DFT-r2SCAN run on Al₄Ni₅Ti₃ (space group Pmm2) finished: density of states within about 0.4 eV of the Fermi level = 0.726 states/eV per atom
HISS run on AuGa₁₂PtSr₂ (space group I4/mmm), (100) biaxial strain, ε = +3% finished: density of states within about 0.4 eV of the Fermi level = 0.238 states/eV per atom, energy relative to the unstrained cell = 13.27 meV/atom, mean in-plane stress, positive in tension = 3.482 GPa